Calculated properties

We ran r2SCAN+rVV10 on Ca2PN3 in Cmc21 (remark: doubtful) and found that its CBM effective mass is 0.88 m₀.

We ran rev-vdW-DF2 on PtSSe3Zr in Cm and found that its CBM effective mass is 0.47 m₀.

When MgZnPN3 in Cm (2 + 2 superlattice) is calculated with PBEsol, the CBM effective mass is 0.37 m₀.

When KInO2 in P63/mmc is calculated with MGGAC, the CBM effective mass is 0.34 m₀.

We ran LDA on AsBaLi in Cmcm and found that its CBM effective mass is 0.16 m₀.

We ran PBEsol on Al2AuKO4 in P-3m1 (superlattice, 2/2 stacking) and found that its CBM effective mass is 0.66 m₀.

We ran GLLB-SC on SSeSn in P3m1 (superlattice, 2/2 stacking) and found that its CBM effective mass is 0.39 m₀.

We ran PBEsol on BiKSTe in P21/m and found that its CBM effective mass is 0.18 m₀.

We ran HSE06 on chalcopyrite P2SnZn and found that its CBM effective mass is 0.11 m₀.

We ran v2-sregTM on Al2MgS2Se2 in P-4 (superlattice, 2/2 stacking) and found that its CBM effective mass is 0.51 m₀.

We ran HLE17 on chalcopyrite ZnSiAs2 in I-42d and found that its CBM effective mass is 0.09 m₀.

When Bi2Cl2O4PbSn in Amm2 is calculated with LDA, the CBM effective mass is 0.29 m₀.

When Mg2Ag2AsP in P4/nmm (2 + 2 superlattice) is calculated with mTASK, the CBM effective mass is 0.06 m₀.

We ran HSE06 on Cs2S4SeTe in P1 and found that its CBM effective mass is 0.82 m₀.

We ran PBEsol on ordered MgSe0.5S0.5 in Pmc21 (superlattice, 1/1 stacking) and found that its CBM effective mass is 0.22 m₀.

We ran WC on wurtzite MgS and found that its CBM effective mass is 0.24 m₀.

We ran PBEsol on Ba2BiH2Mg2Sb in P21/m (superlattice, 2/2 stacking) (remark: doubtful) and found that its CBM effective mass is 0.31 m₀.

We ran HSE06 on Cu2AlGaO4 in P2/m (1 + 1 superlattice) and found that its CBM effective mass is 0.55 m₀.

We ran r2SCAN on Cd3MgS4 in R3m and found that its CBM effective mass is 0.19 m₀.

We ran r2SCAN on ordered MgS0.25Se0.75 in I-42m and found that its CBM effective mass is 0.24 m₀.

We ran GLLB-SC on S4SnZr in I-4 and found that its CBM effective mass is 0.66 m₀.

When Cd2GeN4Si in I-4 (superlattice, 3/3 stacking) is calculated with PBEsol, the CBM effective mass is 0.21 m₀.

When AsMgPSi in I212121 (superlattice, 1/1 stacking) is calculated with r2SCAN, the CBM effective mass is 0.34 m₀.

We ran MGGAC on ClH2I3Y2 in P3m1 and found that its CBM effective mass is 1.40 m₀.